DFT results

1. Ca2PdSi3 (P6/mmm): DFT (r2SCAN) small-sphere absorption in water over the 400–700 nm range 11 μm²/μm³, small-sphere absorption in water over the 700–1350 nm range 10 μm²/μm³
2. trigonal CsRbSn<sub>2</sub>As<sub>2</sub> (P3m1): r²SCAN+rVV10 ΔE<sub>hull</sub> 5 meV atom⁻¹, E<sub>coh</sub> 2.94 eV atom⁻¹, calculated density 4.91 g/cm³, energy of formation including the spin-orbit interaction -0.495 eV atom⁻¹
3. monoclinic LaZn<sub>11</sub>Al (C2/m): DFT (r2SCAN) avg. Bader vol. (La) 21.8 Å^3, avg. Bader vol. (Zn) 15.7 Å^3, avg. Bader vol. (Al) 11.9 Å^3
4. Cu3SbS3 (P21/c): DFT (r2SCAN) S 3p-band center vs. VBM (occupied states) -4.30 eV
5. cubic Pb<sub>4</sub>P<sub>6</sub>N<sub>12</sub>S (I-43m): DFT (r2SCAN) avg. Bader vol. (Pb) 24.1 Å^3, avg. Bader vol. (P) 3.5 Å^3, avg. Bader vol. (N) 16.3 Å^3, avg. Bader vol. (S) 36.0 Å^3
6. olivine-type CaYGaO<sub>4</sub>: DFT (r2SCAN) electron effective mass along [010] 0.44 m_0, electron effective mass along a 0.47 m_0, conduction-band effective mass along c 0.48 m_0
7. cubic Sr<sub>3</sub>BiP (Pm-3m): r²SCAN+rVV10 shear modulus G 24.9 GPa, Young modulus 60.0 GPa, Poisson ratio 0.21, calculated density 4.44 g/cm³, bulk modulus (K) 34.0 GPa, A<sub>U</sub> 1.1
8. H₂MnO₇P₂ (C2/c): r²SCAN+U CBM effective mass 0.51 m_0